DFT results

| Formula | System | Theory | Shortest bond from adsorbate Zr to surface Cu [Å] | Shortest bond from adsorbate N to surface Cu [Å] | Largest change in Zr-N bond length on adsorption [Å] | Largest change in C-N bond length on adsorption [Å] |
|---|---|---|---|---|---|---|
| TDMAZ/Cu(100) (clean surface) | non-dissociative adsorption, θ = 0.99 nm⁻² | r²SCAN+rVV10 | 2.90 | 2.08 | 0.122 | 0.024 |